First-principles data

formula; symmetry; case; functional; result
2H-CrSe2; -; +2% biaxial strain in the (0001) plane; r2SCAN+rVV10; minimum optical phonon frequency ω_min at the Γ point (imaginary modes negative) 24.90 cm⁻¹
PbSnO2Se; P4/mmm; -; PET-OMat-S (machine-learned potential); minimum optical phonon frequency ω_min at the Γ point (imaginary modes negative) -137.2 cm⁻¹
Ti4CN3; Pm-3m; at 5 GPa; GFN1-xTB (tight binding); minimum optical phonon frequency ω_min at the Γ point (imaginary modes negative) 215.3 cm⁻¹
NbSe2; -; 2D form, +0.5% biaxial strain in its plane; PET-OMat-S (machine-learned potential); minimum optical phonon frequency ω_min at the Γ point (imaginary modes negative) 122.6 cm⁻¹
CdCl2-type CoCl2; -; -1.6% uniaxial strain along [11-20]; rVV10; minimum optical phonon frequency ω_min at the Γ point (imaginary modes negative) 150.5 cm⁻¹
KLiTa2O6; R3; -; PBEsol; "minimum optical phonon frequency ω_min at the Γ point (imaginary modes negative) 34.53 cm⁻¹; average ε_∞ 5.075; isotropically averaged refractive index n(λ → ∞) 2.253; extraordinary minus ordinary refractive index -0.032"
PtRh4Al5; P4/m; -; PET-OMat-S (machine-learned potential); minimum optical phonon frequency ω_min at the Γ point (imaginary modes negative) 92.15 cm⁻¹
Cd2GaTaP4; Pmm2; on the lattice of Cd2GaTaAs4; PBEsol; minimum optical phonon frequency ω_min at the Γ point (imaginary modes negative) 54.39 cm⁻¹